First-principles data

When migration of the Ag interstitial in zirconium [#194] is calculated with PBEsol on r2SCAN geometries (remark: the same calculation in r2SCAN missed its lab check), the maximum saddle-point energy along the path, referenced to the guest atom on a substitutional site is 2.50 eV. We ran r2SCAN meta-GGA on the 14 O atoms (those within 4 Å of the defect) at an O vacancy holding one H (charge +1; as H on metal; the missing O was bonded to 1 In and 2 Ga; nearest metals Ga at 1.5 Å, Ga at 2.0 Å, In at 2.5 Å, In at 3.2 Å and Ga at 3.6 Å) in amorphous InGaZnO₄ generated with a cooling rate of 3 K/ps (remark: not checked against measurements; a learned potential made the glass; includes a lasting rearrangement of the glass; without the cell's charged background, about 0.2 eV higher per unit of positive charge) and found that its average defect-induced change in the initial-state O 1s binding energy of the same atoms is 0.15 eV. When an F atom (bonded to C; F-C 1.35 Å; one of 3 alike) of intact adsorbed hexafluoroacetylacetone (enol) on clean (001) face of TiSi₂ in the C54 structure (adsorbate coverage of 0.64 per nm²) is calculated with r2SCAN ΔSCF on r2SCAN+rVV10 geometries (remark: its lab check passed, but had no case like this; the thin slab distorts; the surface is metastable, as it has a lower form), the F 1s binding energy (referenced to the Fermi level, calibrated to one measured line) is 688.14 eV. We ran r2SCAN+rVV10 on adsorption system of SiCl₂ on hydroxylated HfO₂(1̄11) (monoclinic phase), 2.3 terminal and 2.3 bridging OH nm^-2 (molecular adsorption, coverage 0.76 nm⁻²) (remark: at best metastable, as a reacted form is lower in r2SCAN+rVV10) and found that its Q_Bader(adsorbate), net is 0.08 e and its change in vacuum level on adsorption is 0.73 eV. When the reaction O-H* + GeCl4 → O-GeCl3* + HCl on methylated amorphous SiO2 (a model of SiOCH), with 2.8 Si-CH3 and 1.4 OH per nm² (1.45 nm² cell, gas at 10 Pa) is calculated with transition-state theory on ωB97M-V//r2SCAN+rVV10 (remark: r2SCAN+rVV10 missed its lab check on sticking probabilities; one patch of a glass that a learned potential made; the slab may have a lower form), the lg(r_net / s⁻¹) per site, competing pathways excluded, T = 150 °C is -8.6, the lg(r_net / s⁻¹) per site, competing pathways excluded, T = 250 °C is -7.0, the lg(r_net / s⁻¹) per site, competing pathways excluded, T = 350 °C is -6.0 and the lg(r_net / s⁻¹) per site, competing pathways excluded, T = 450 °C is -5.2. When the reaction P=O + H2O → P(OH)-OH of one molecule with one P=O bond in BPSG (Si₂₈B₆P₄O₇₅ model, Si:B:P = 14:3:2) (one reacting P=O bond (1.45 Å, chosen for a low TS), attacked P center bonded to 4 O in all, the bond's O to 1 P) is calculated with r2SCAN+rVV10 (remark: the glass is a bond-switching model; other bonds change too), the zero-point vibrational energy correction for the pre-reactive complex with respect to the separated molecule and glass is 0.13 eV. When Cu migration by the vacancy mechanism in Ag [Fm-3m] (path: the lowest for long-range travel, on Ag's site, paired with a vacancy of Ag) is calculated with RPBE (remark: a rival form or path lies close; the same calculation in PBEsol missed its lab check), the minimum eigenvalue of ΔPij = Pij(saddle) − ⟨Pij(ground state)⟩, averaged over orientations, P being the elastic dipole tensor (positive for expansion) is 0.0 eV, the middle principal value of the elastic dipole difference between the transition state and the orientational average of the ground state, positive for expansion is 1.4 eV and the ΔP_max, largest principal elastic dipole of the transition state after subtracting the orientation-averaged ground-state dipole (positive for dilatation of the crystal) is 4.1 eV. We ran rev-vdW-DF2 on the surface reaction CoCl(ads) → Co(ads) + Cl(ads) on Si-terminated CoSi₂(111) (remark: this method missed its lab check) and found that its Ea from the adsorbed reactant is 0.44 eV. We ran optB88-vdW//rev-vdW-DF2 on CHCO(a) → CHC(a) + O(a) on the Ir(111) facet (remark: the same calculation in rev-vdW-DF2 missed its lab check) and found that its Ea from the adsorbed reactant is 2.03 eV. When the gas-phase dissociative electron attachment e⁻ + OtBu → Me2CO + CH3⁻ (parent molecule: tert-butoxyl radical) is calculated with PBE0-D3(BJ)//ωB97X-D3(BJ) (remark: not checked against measurements), the 0 K thermochemical threshold energy is 0.26 eV. When the aqueous reaction Si(NH2)3(NHSiH3) + H2O2 → SiH3(NH2) + Si(NH2)3(OOH) (undissociated molecules at 1 mol/L in pure water, no explicit solvent) is calculated with ωB97M-V/SMD//B3LYP-D4 (remark: checked against only a few measurements), the Gibbs free energy change for the reaction at 25 °C is -26.0 kJ mol⁻¹ and the electronic energy difference ΔEel (products minus reactants) is -17.1 kJ mol⁻¹. We ran r2SCAN+rVV10 on the band of the symmetric Si-B stretch of BH2 bonded to two Si (mixed with the motion of the slab's own bonds; one mode per cell) at the reacting site after the step B2H6(g) → BH3* + BH3(g) (at the two atoms of one dimer (bare Si and bare Si)) on (2×1) Si(001) with H termination everywhere else (2.4 nm² per periodic cell) (remark: not checked against measurements; this method's intensities are noisy on Si and Ge, and weak ones by twofold or more; the product may have lower forms) and found that its integrated IR absorption intensity per cell, polarised along the surface normal is 0.1 km/mol. When splitting of CHCHCHCHCH* into CHCHCHCH* + CH* on the mixed nitrogen/titanium-terminated TiN(100) surface is calculated with RPBE//rev-vdW-DF2 (remark: not checked against measurements), the ΔrE for separately adsorbed species is 1.10 eV. We ran r2SCAN meta-GGA on an In atom (neighbours O at 2.09, 2.10, 2.16 and 2.16 Å; H at 1.91 Å; nearest metal In at 3.19 Å; 1.91 Å from the defect) at interstitial H (charge -1; as H on metal; nearest metals In at 1.9 Å, In at 1.9 Å, Ga at 2.5 Å, Ga at 2.6 Å and In at 3.2 Å) in amorphous In-Ga oxide (In:Ga = 2:1) (remark: such values missed their lab check, which had only other elements; a learned potential made the glass; usually not the lowest form at this charge; includes a lasting rearrangement of the glass) and found that its ¹¹⁵In NQCC (C_Q) is 263 MHz and its quadrupolar asymmetry parameter ηQ is 0.54. When a Cl atom (bonded to Al of the surface; Cl-surface Al 2.12 Å) of reacted SiH2Cl2 (split into SiH2 (on O) and 2 × Cl (on Al)) on bare α-Al2O3(0001) (coverage 0.73 per nm²) is calculated with PBEsol ΔSCF on r2SCAN+rVV10 geometries (remark: not checked against measurements; other products may be lower), the Cl 2p3/2 core-level shift with respect to Si-bound Cl in gaseous SiH₂Cl₂ is -2.97 eV. We ran harmonic transition-state theory on rev-vdW-DF2 on the reaction Ru(C2H5)Cp(CO)2* → Ru(C2H4)Cp(CO)2* + H* on Ru(0001) precovered with 1.3 (Cp) per nm² (slab cell with a surface area of 1.59 nm²) (remark: this method missed its lab check on clean surfaces' barriers; may be too fast, as any rise to the separated fragments isn't counted) and found that its log10 of the forward rate coefficient in s⁻¹ at 200 °C is 6.1, its log10 of the forward rate coefficient in s⁻¹ at 300 °C is 7.2, its log10 of the forward rate coefficient in s⁻¹ at 400 °C is 8.0 and its log₁₀ of the reaction probability per gas-surface collision at 300 °C, without blocking by the layer is 0.0. When the reaction CoCl2(PMe3)* + PMe3(g) → CoCl2(PMe3)2* at the added Co atom (originally bonded to 3 Co) on Co(0001) carrying one adatom (1.31 nm² slab cell) is calculated with RPBE//r2SCAN+rVV10 (remark: not checked against measurements; a ligand lies nearer to the terrace than to the adatom; a state may be metastable), the ligand-uptake reaction energy is 0.13 eV. We ran scalar-relativistic MP2 on a single gas-phase pair of neutral Zr and Te atoms (pair energy minus the sum of the isolated-atom energies, lowest state found) (remark: not checked against measurements; less sure, as one determinant describes the pair poorly) and found that its V(r = 1.4 Å) is 53.15 eV. We ran ωB97M-V/SMD//B3LYP-D4 with no outer waters on [Zn(C₈H₄O₄)(H₂O)₅] in water (octahedral, singlet, ligand bound by 1 carboxyl O; ligand, in any protonation state: phthalate) and found that its ε_HOMO is -9.114 eV, its LUMO level (possibly a diffuse orbital) is 0.428 eV, its continuum solvation energy is -251.6 kJ mol⁻¹ and its dipole moment is 19.60 D. We ran LAK ΔSCF on r2SCAN geometries on the mean line of the regular Al atoms 3 to 5.5 Å from the metal in the amorphous Al2O3 in a stack of amorphous Al2O3 between TiN(001) electrodes (remark: one small model of the interface; the stack has a lower, rebuilt form; the oxide's binding energies are probably too high) and found that its Al 2p binding energy relative to the Fermi level, calibrated to one measured line is 76.25 eV. When a single Ru adatom on the Cu_0.75Zn_0.25 top layer of Cu(111) is calculated with transition-state theory on RPBE with r2SCAN+rVV10's prefactor (remark: not checked against measurements; the added element's arrangement is assumed), the rate constant k_hop(25 °C) per path, easiest direction is 3e+09 s⁻¹, the rate constant k_hop(100 °C) per path, easiest direction is 1.1e+10 s⁻¹ and the rate constant k_hop(250 °C) per path, easiest direction is 4.8e+10 s⁻¹. We ran r2SCAN+rVV10 on the reaction MoO2Cl2 → MoO2Cl* + Cl* on amorphous TiO₂ with 4.1 OH/nm² (in-plane cell area 1.46 nm²) (remark: one patch of a glass that a learned potential made) and found that its transition-state Bader charge of the reacting O atom is -1.19 e, its transition-state Bader charge of the reacting Ti atom is 2.30 e, its transition-state Bader charge of the reacting Mo atom is 2.63 e and its transition-state Bader charge of the reacting Cl atom is -0.61 e. When (2,4-dimethylpentadienyl)(ethylcyclopentadienyl)ruthenium adsorbed on hydroxylated monoclinic ZrO2(-111), with 4.5 bridging OH per nm² (coverage 0.75 per nm², intact) is calculated with r2SCAN+rVV10, the energy cost of deforming the surface to its adsorbed geometry is 0.14 eV, the E(adsorbate in adsorbed geometry) − E(relaxed free adsorbate) is 0.05 eV, the adsorbate-surface interaction energy E_int at the adsorbed geometry is -1.21 eV and the dispersion component of the adsorption energy from the nonlocal correlation functional is -0.62 eV. We ran DD-PBE0 on HSE06 geometries on F in an interstitial position (Fᵢ) in zinc-blende Si₀.₅Ge₀.₅ (an ordered alloy, charge 0, spin 1/2, about Cs symmetry, nucleus: Si with 4 Ge at 2.36 to 2.40 Å, 2.36 Å from the atom with the most spin, mean of 3 alike) (remark: this charge is never the stable one) and found that its net spin within the atom's Voronoi cell is 0.046 electrons. When gaseous GeEtCl (name: chloro(ethyl)germanium) is calculated with ωB97M-V without VV10//ωB97X-D3(BJ), the dipole moment is 2.44 D. When a Cd-for-C substitution (Cd_{C}) in 3C-silicon carbide is calculated with HSE06 hybrid DFT, the ε(+4/+3) − Ev is 0.61 eV and the Ec − ε(+4/+3) is 1.62 eV. When the gas-phase dissociative ionization e⁻ + CF3CF2CH3 → CH3CFCF3⁺ + F + 2 e⁻ (parent molecule: 1,1,1,2,2-pentafluoropropane) is calculated with r2SCAN-D4//ωB97X-D3(BJ), the 0 K thermochemical threshold energy is 13.47 eV. We ran rev-vdW-DF2 on RhCl(CO)₂(a) → RhCl(CO)(a) + CO(a) on silicon-precovered rhodium (111) at 9.9 Si nm⁻² (slab cell with a surface area of 1.01 nm²) (remark: this method missed its lab check on clean surfaces' barriers) and found that its transition-state energy relative to the gas-phase reactant is -2.69 eV and its ETS(covered) − ETS(clean), both relative to the gas phase is 0.59 eV. When Ti on Ta's site in rock-salt TaC [Fm-3m] is calculated with DFT (PBEsol) (remark: not checked against measurements), the formation energy relative to the unstrained crystal at -1.5% hydrostatic volume strain is -61 meV, the formation energy relative to the unstrained crystal at +1.5% hydrostatic volume strain is 55 meV, the change in defect formation energy at -2% biaxial strain in the (001) plane is -169 meV, the change in defect formation energy at +2% biaxial strain in the (001) plane is 98 meV, the ΔEf at -1% strain under uniaxial stress along [100] is -33 meV and the ΔEf at +1% strain under uniaxial stress along [100] is 22 meV. We ran B2GP-PLYP-D3(BJ)//ωB97X-D3(BJ) on the gas-phase dissociative electron attachment e⁻ + SnBr2I → SnBrI⁻ + Br (remark: not checked against measurements) and found that its 0 K thermochemical threshold energy is -0.29 eV. We ran transition-state theory on ωB97M-V//PBE0-D3(BJ) on the gas-phase reaction GeH3(OiPr) → GeH4 + Me2CO (remark: not checked against measurements) and found that its log10 of the high-pressure-limit unimolecular rate constant k∞ in s⁻¹ at 200 °C is -15.8, its log10 of the high-pressure-limit unimolecular rate constant k∞ in s⁻¹ at 300 °C is -10.8 and its log10 of the high-pressure-limit unimolecular rate constant k∞ in s⁻¹ at 400 °C is -7.3. We ran rev-vdW-DF2 on Al(CH3CH(CH2)CH3) adsorbed on Al/Co-terminated CoAl(110) (remark: this method missed its lab check) and found that its ΔEf (vs. Al(s), CH₄(g), H₂(g)) is 0.87 eV.